Simulation summary

film of HfN(100) on cubic HfO2(111) by r²SCAN+rVV10 => shortest distance across the interface 2.10 Å, interface dipole Δ -0.489 eV
film of Ag(111) on SnO2(101), coincidence cell 3 by r²SCAN+rVV10 => shortest distance across the interface 2.28 Å, interface dipole Δ -1.24 eV
film of Cu(111) on BaHCl(001) by r²SCAN+rVV10 => shortest distance across the interface 2.49 Å, interface dipole Δ 0.969 eV
film of AlB2-type YSi2(10-10) on hexagonal BN(0001) by r²SCAN+rVV10 => shortest distance across the interface 3.37 Å, interface dipole Δ 0.397 eV
film of ScSe(100) on K2S(110), coincidence cell 2 by r²SCAN+rVV10 => shortest distance across the interface 2.61 Å, interface dipole Δ 1.83 eV
film of V(100) on GaSb(100), coincidence cell 2 by r²SCAN+rVV10 => shortest distance across the interface 2.57 Å, interface dipole Δ -0.0863 eV
film of SnF4(001) on SiC(100) (F-43m), coincidence cell 2 by r²SCAN+rVV10 => shortest distance across the interface 1.58 Å
film of Sn(100) on SrN2O6(100) by r²SCAN+rVV10 => shortest distance across the interface 2.98 Å, interface dipole Δ -0.474 eV
film of ScS(100) on rhombohedral GeTe(11-20) by r²SCAN+rVV10 => shortest distance across the interface 2.86 Å, interface dipole Δ -1.64 eV
film of In(101) on B6P(0001) by r²SCAN+rVV10 => shortest distance across the interface 2.33 Å, interface dipole Δ -0.820 eV
film of Ti(0001) on RbCl(100) by r²SCAN+rVV10 => shortest distance across the interface 2.63 Å, interface dipole Δ 3.65 eV
film of Ta2N(10-10) on AlN(11-20) by r²SCAN+rVV10 => shortest distance across the interface 2.06 Å, interface dipole Δ 0.137 eV